Computed values

MS-PBEl predicts that Al3CuGe2InMg2 (space group Amm2, No. 38) has a density of electronic states g(E) within roughly 0.4 eV on either side of the Fermi level of 0.316 states/eV per atom.
r2SCAN+D3(BJ) gives As substituting for S (AsS) (site 2 of 5) in Nb2S5Se3W2 (space group Pm, No. 6) (1 out of 10) a lattice parameter a of 5.727 Å, a unit-cell edge length b of 3.307 Å, a c of 12.54 Å, an avg. dopant–NN distance (3 neighbors) of 2.550 Å and a relative change in volume per atom of 0.623 %.
PBEsol predicts that Pd substituting for Au (site 3 of 3) in NiAu3 (space group I4/mmm) (16.7% Pd) has a density of electronic states g(E) within roughly 0.4 eV on either side of the Fermi level of 1.272 states/eV per atom.
HSE06 predicts that In2GaP2As (space group Cm) has a calculated widest band gap in the vicinity of the Fermi level of 1.204 eV and a calculated gap between the highest occupied and lowest unoccupied levels of 1.204 eV.
OFR2 gives Al substituting for B (AlB) (site 3 of 4) in B4Co2FeNi (space group Pm, No. 6) (1 out of 16) (remark: doubtful: it includes the strain energy of another functional's geometry) a substitution energy of 2.16 eV.
PET-MAD-S 1.6 (machine-learned potential) predicts that CaAuSb (space group P63mc) has an isotropic shear modulus μ (Hill approximation) of 27.67 GPa, an aggregate Young's modulus Y (VRH) of 69.75 GPa, a C11 of 124.9 GPa, a C12 of 66.69 GPa, a C13 of 24.23 GPa and a C33 of 42.81 GPa.
HSE06 gives neutral interstitial H (H_i) in AsCa2H (space group Cmcm, No. 63) (supercell size: 32 atoms) a calculated widest band gap in the vicinity of the Fermi level of 2.025 eV and a calculated gap between the highest occupied and lowest unoccupied levels of 0.000 eV.
r2SCAN predicts that neutral interstitial Mg (Mg_i) in Mg8SrZn4 (space group C2/m, No. 12) (supercell size: 26 atoms) has a maximum change in position of a host atom of 2.416 Å.
HSE06 gives a neutral Sc-site vacancy (VSc) (next to 3 C) in C3NSc8 (space group R-3m, No. 166) (supercell size: 24 atoms, reference: pure elements) (remark: doubtful: it includes the strain energy of another functional's geometry) a formation energy of 4.76 eV.
HSE06 predicts that AgZnGa (space group P3m1) has a calculated bandgap of 0.00 eV.
r2SCAN gives the CuMnPt3 (110) surface (space group Cmcm, No. 63) (thickness t = 7.6 Å) (remark: not the ground state) a vacuum work function of 4.91 eV.
LDA gives LaScAl4 (space group F-43m) a density of electronic states g(E) within roughly 0.4 eV on either side of the Fermi level of 0.629 states/eV per atom.
PBEsol predicts that a neutral Ga-site vacancy (v_Ga) (4-fold site) in Ga2O4V (space group Imma, No. 74) (supercell size: 28 atoms) has a net magnetic moment of the simulation cell (spin only) of 0.001 Bohr magnetons.
HISS gives In5GaAl2As8 (space group Pm) a calculated widest band gap in the vicinity of the Fermi level of 1.228 eV and a calculated gap between the highest occupied and lowest unoccupied levels of 1.228 eV.
r2SCAN+SOC gives Hf substituting for Zr (HfZr) (site 1 of 3) in P2Se4Zr5 (space group C2/m, No. 12) (1 out of 15) a density of electronic states g(E) within roughly 0.4 eV on either side of the Fermi level of 0.321 states/eV per atom.
PBEsol gives Cd substituting for Al (CdAl) (12-fold site) in Al8Fe4U (space group C2/m, No. 12) (1 out of 16) a lattice parameter a of 10.02 Å, a unit-cell edge length b of 8.614 Å, a c of 4.964 Å, an avg. dopant–NN distance (12 neighbors) of 2.774 Å and a relative change in volume per atom of 1.790 %.
HISS gives AlCo2Cu2 (space group I4/mmm, No. 139) a calculated bandgap of 0.00 eV.
HISS gives the AgLaSeTe (11-20) surface (space group R-3m, No. 166) (thickness t = 4.7 Å) a calculated bandgap of 2.66 eV.
PBEsol gives the AlNi2P (010) surface (space group P2_1/c, No. 14) (thickness t = 5.4 Å) a vacuum work function of 4.86 eV.
r2SCAN+D3(BJ) gives BrCl2HfI3Zr (space group P1, No. 1) (remark: doubtful: the cells may differ in a second way, such as a distortion that only some of them made, so their differences needn't come from the stated change) an alloy formation enthalpy from the C2 parent compounds HfZrI4Cl2 and HfZrBr4Cl2 of -4.445 meV/atom.
SCAN+rVV10 gives the (001) surface of CrIr2 (space group Cmcm) (10.6 Å film) a density of electronic states g(E) within roughly 0.2 eV on either side of the Fermi level of 0.997 states/eV per atom.
BEEF-vdW gives a neutral Zr-site vacancy (VZr) in CuI6Zr (space group C2, No. 5) (supercell size: 32 atoms) (remark: doubtful) a calculated widest band gap in the vicinity of the Fermi level of 0.622 eV.
Experimentally, bulk CdSe (P63mc) has a band gap of 1.8 eV (0 K). HISS gives the (001) surface of CdSe (space group P42/mnm) (8.6 Å film) a calculated smallest direct gap of 2.732 eV.
PET-OMat-S (machine-learned potential) gives the S4SnV (001) surface (space group P2_1/c, No. 14) (thickness t = 9.3 Å) a surface formation energy of 0.17 J/m2.